Computed values

Crystal	Symmetry	Method	Remark	Mixing energy relative to PtPdS<sub>4</sub> and PtPdSe<sub>4</sub> in the C2/m structure [meV/atom]
PtPdSe2S2	C2/m	SevenNet-l3i5 (machine-learned potential)	doubtful: it includes the strain energy of another functional's geometry	-4.355